Calculated properties

| compound | space group | method | incompressibility [GPa] |
|---|---|---|---|
| Ta3Ir6Cu2Au | Immm, orthorhombic | DFT (PBEsol) | 293 |
| Ba2CdO3 | Immm | MACE-MPA-0 (machine-learned potential) | 71 |
| WNiSi2 | Cm | DFT (PBEsol) | 217 |
| PdCuGa2 | P4/mmm, tetragonal | DFT (PBEsol) | 139 |
| BaAuZn2Si | I4mm, tetragonal | HSE06 hybrid DFT | 64 |
| In2Al2PSb3 | R3m, rhombohedral | DFT (PBEsol) | 52 |
| Co2PtNi | I4/mmm, tetragonal | PET-OMat-S (machine-learned potential) | 167 |
| Rb2ZnGeS4 | I-42m, tetragonal | DFT (PBEsol) | 28 |
| chalcopyrite LiInS2 | - | PET-OMat-S+D3(BJ) (machine-learned potential) | 42 |
| Na4BaAs2 | R-3m, rhombohedral | DFT (PBEsol) | 28 |
| Hg2SiS4 | I-4, tetragonal | MACE-MPA-0 (machine-learned potential) | 31 |
| Sr4PbTe4Se | Cm | SevenNet-l3i5 (machine-learned potential) | 32 |
| BeCd2ZnSe4 | R3m, rhombohedral | PET-MAD-S 1.6 (machine-learned potential) | 55 |
| SrFe2PAs | I4mm, tetragonal | r2SCAN meta-GGA | 92 |
| SrRh2Sn2 | I4/mmm, tetragonal | PET-OMAD-S (machine-learned potential) | 83 |
| MgCdHgTe3 | Imm2, orthorhombic | PET-MAD-S 1.6 (machine-learned potential) | 37 |
| Sc2AgF8 | C2/m, monoclinic | PET-MAD-S 1.6 (machine-learned potential) | 77 |
| Sc4AuCu3 | P4/mmm, tetragonal | DFT (PBEsol) | 103 |
| CdHg2Zn2Se5 | R3m, rhombohedral | PET-OMAD-S (machine-learned potential) | 54 |
| ordered AgTe0.5S0.5 | Cmc21, orthorhombic | r2SCAN meta-GGA | 42 |
| KBiSeTe | R3m, rhombohedral | DFT (PBEsol) | 31 |
| SrSiTeO6 | P-6c2 | DFT (PBEsol) | 116 |
| Mo3PtS7Te | P3m1, trigonal | HSE06+D3(BJ) | 65 |
| Mg2Ga2O5 | R3m, rhombohedral | DFT (PBEsol) | 159 |